DFT (LDA) gives a freestanding sheet of GeSe an electron affinity of 3.58 eV. r2SCAN+D3(BJ) gives a freestanding sheet of tetragonal SiS2 in P42/nmc (2-layer) an electron affinity of 3.84 eV. DFT-r2SCAN predicts that the (11-20) facet of trigonal gallium aluminum arsenide (GaAlAs2) in P3m1 (16.0 Å thick film) has an electron affinity of 3.89 eV. DFT-PBE gives the (100) surface of TiPtSiGe in Pmn21 (3.6 Å film) an electron affinity of 4.04 eV. DFT (LDA) predicts that the (101) surface of TlSe-type TlInTe2 in I4/mcm (8.1 Å film) has an electron affinity of 4.22 eV. HSE06@PBE predicts that the (110) facet of stishovite (SiO2) in P42/mnm (5.9 Å thick film) has an electron affinity of 3.50 eV. Experiment gives SiO2 (amorphous) an electron affinity of 0.9 eV (300 K, approximate). DFT-PBEsol predicts that the (10-10) surface of LiGaS2 in P-3m1 (9.2 Å film) has an electron affinity of 4.76 eV. r2SCAN+D4 gives the (10-10) surface of Cd3MgZn2O6 in P31m (15.2 Å film) an electron affinity of 4.68 eV. DFT-PBEsol predicts that a (110)-cut slab of lithium iodide (LiI) (t ≈ 11 Å, outermost I atoms replaced with Br) has an electron affinity of 2.04 eV. PBE0@PBE gives a freestanding sheet of rhombohedral CdPSe3 in R-3 (1-layer) an electron affinity of 3.61 eV. r2SCAN+D3(BJ) predicts that the (110) surface of BSb in F-43m (7.4 Å film) has an electron affinity of 4.55 eV. DFT-PBEsol predicts that a scheelite-type NaO4I(001) slab (5.9 Å thick film) has an electron affinity of 5.84 eV. rev-vdW-DF2 gives a sheet of SnZnTe2 in R3m (1 layer) (remark: doubtful) an electron affinity of 3.95 eV. DFT-PBE gives the (11-20) facet of rhombohedral magnesium zirconium antimonide (MgZrSb2) in R-3m (4.0 Å thick film) an electron affinity of 4.00 eV. DFT-r2SCAN predicts that a beta-HgS(110) slab in F-43m (12.5 Å thick film) has an electron affinity of 5.05 eV. DFT (LDA) predicts that a tetragonal Na4H3F(110) slab in P4/mmm (4.8 Å thick film) has an electron affinity of 1.39 eV. LAK gives a rock salt ScN(001) slab in Fm-3m (9.0 Å thick film) an electron affinity of 3.13 eV. DFT (LDA) predicts that a freestanding sheet of trigonal HfSSe in P3m1 (2-layer) (remark: doubtful) has an electron affinity of 5.33 eV. DFT-r2SCAN gives the (010) surface of iridarsenite (IrAs2) in P21/c (12.2 Å film) an electron affinity of 4.97 eV. revPBE+D3(BJ) gives a (0001) film of Si3N4 (about 7 Å thick) an electron affinity of 3.72 eV. DFT-PBEsol predicts that the (100) facet of orthorhombic gallium aluminum nitride (GaAlN2) in Pmn21 (9.5 Å thick film) has an electron affinity of 3.59 eV. HSE06@PBE gives a freestanding sheet of trigonal WSSe in P-3m1 (1-layer) (remark: doubtful) an electron affinity of 2.91 eV. r2SCAN+D3(BJ) gives a sheet of InGaSSe in P63mc (1 layer) (remark: doubtful) an electron affinity of 3.77 eV. revPBE gives a corundum-type In2O3(0001) slab in R-3c (4.9 Å thick film) an electron affinity of 4.10 eV. Experimentally, In2O3 (Ia-3) has an electron affinity of 4.5 eV.